Formula, Symmetry, Case, Functional, Remark, Defect formation energy with E_F halfway between the VBM and CBM [eV]
O2Po, Fm-3m, "Nb_Po, defect formation energy minimized over growth conditions", r2SCAN with HSE06 band edges, -, -0.61
HfNb3O6, R-3, "S_O, Wyckoff position 18f (0.02, 0.2, 0.67), at the chemical potential limit most favorable to the defect", r2SCAN with HSE06 band edges, further charges may be stable, 1.25
GaLaOS2, Pbcm, "S_O, defect formation energy minimized over growth conditions", r2SCAN with HSE06 band edges, -, 1.26
natrotantite (Na2O11Ta4), -, "W_Ta, Wyckoff position 6b at (0, 0, 0), most favourable chemical potential limit for the defect", r2SCAN with HSE06 band edges, -, -0.84
Cu2MoSe4, P-42m, "Mn_Cu, defect formation energy minimized over growth conditions", r2SCAN+rVV10 with HSE06 band edges, -, 1.21
BiInO3, Pna21, "Bi_In, defect formation energy minimized over growth conditions", r2SCAN with HSE06 band edges, further charges may be stable, 0.64
beta-NOTa, P21/c, "W_Ta, defect formation energy minimized over growth conditions", r2SCAN with HSE06 band edges, -, 0.32
Aurivillius-phase Bi2Nb2O9Sr, Cmc21, "W_Nb, defect formation energy minimized over growth conditions", r2SCAN with HSE06 band edges, -, -0.62
Li2NbO6Ta, R3, "Ti_Nb, defect formation energy minimized over growth conditions", r2SCAN with HSE06 band edges, -, 0.46
Ruddlesden-Popper Ba2O4Zr, I4/mmm, "Cl_O, 4e position (0, 0, 0.16), grown under conditions most conducive to this defect", r2SCAN with HSE06 band edges, further charges may be stable, -0.25
Ba4Bi2O, I4mm, "V_Bi, 2a site, fractional coordinates 0, 0, 0.53, growth limit where the defect forms most readily", r2SCAN+rVV10 with HSE06 band edges, -, -0.11
InO6Y3, R-3, "Mg_In, 3a site, fractional coordinates 0, 0, 0, growth limit where the defect forms most readily", r2SCAN with HSE06 band edges, -, 0.20
cubic O3SrTi, -, "Al_Ti, defect formation energy minimized over growth conditions", r2SCAN with HSE06 band edges, "further charges may be stable; The perfect crystal gains by a distortion that a defect or a carrier set off in another calculation, so it is probably unstable at 0 K, and these numbers are for the undistorted form", -0.10
Ba4O8RhSb, Cmmm, "Rh_i, defect formation energy minimized over growth conditions", r2SCAN with HSE06 band edges, further charges may be stable, 3.98
ordered Mg0.25Hg0.75S, P-43m, "Hg_i, defect formation energy minimized over growth conditions", r2SCAN+rVV10 with HSE06 band edges, further charges may be stable, 0.34
monoclinic O4WZn, -, "Cl_O, 4g site at (0.24, 0.12, 0.6), under growth conditions most favorable to the defect", r2SCAN with HSE06 band edges, -, 0.84
CaGe2O5, P-1, "Sb_Ge, Wyckoff position 1b at (0, 0, 0.5), most favourable chemical potential limit for the defect", r2SCAN with HSE06 band edges, -, -0.35
ordered Sn0.5Ge0.5O2, Cmmm, "Sb_Sn, defect formation energy minimized over growth conditions", r2SCAN with HSE06 band edges, further charges may be stable, -1.15
α-La2O6W, -, "W_La, Wyckoff position 4b at (0.16, 0.01, 0.51), most favourable chemical potential limit for the defect", r2SCAN with HSE06 band edges, further charges may be stable, -1.34
Ba2Ca(BO3)2, C2/m, "Ba on Ca's site, in the growth that favours it most", r2SCAN with HSE06 band edges, -, 0.93
B6F2O11Sr3, P21, "V_B, 2a site, fractional coordinates 0.1, 0.86, 0.94, growth limit where the defect forms most readily", r2SCAN with HSE06 band edges, -, 2.02
CaAl2Si2-type As2BaCd2, P-3m1, "Mn_Cd, defect formation energy minimized over growth conditions", r2SCAN+rVV10 with HSE06 band edges, -, 0.31
anatase TiO2, I41/amd, "interstitial Cu, in the growth that favours it most", r2SCAN with HSE06 band edges, further charges may be stable, -0.71
CdSnF6, R-3, "Sb on Sn's site, in the growth that favours it most", r2SCAN with HSE06 band edges, -, -1.06
O8SnSrV2, C2/c, "Al_Sn, defect formation energy minimized over growth conditions", r2SCAN with HSE06 band edges, -, 0.85
BaO7Pr2Sc2, P42/mnm, "Mg_Sc, defect formation energy minimized over growth conditions", r2SCAN with HSE06 band edges, -, -0.50
La3O3Sb, C2/m, "F_O, most favourable growth environment for this defect, position 4i, (x, y, z) = (0.31, 0, 0.59)", r2SCAN with HSE06 band edges, -, 0.67
WO2Cl2, Pmc21, "Nb on W's site, in equilibrium with the phases into which the crystal would decompose", r2SCAN+rVV10 with HSE06 band edges, -, 1.74
Lu2O6W, P212121, "W_Lu, 4a site, fractional coordinates 0.01, 0.1, 0.47, growth limit where the defect forms most readily", r2SCAN with HSE06 band edges, further charges may be stable, -1.41
O8Sr6Zr, Fm-3m, "Nb_Zr, defect formation energy minimized over growth conditions", r2SCAN with HSE06 band edges, further charges may be stable, -1.27
double perovskite Ba2CaO6Te, -, "K_Ba, defect formation energy minimized over growth conditions", r2SCAN with HSE06 band edges, further charges may be stable, -0.75
Hg2P2O7·2H2O, P-1, "H_i, assuming phase equilibrium with the bulk decomposition products", r2SCAN with HSE06 band edges, -, 0.52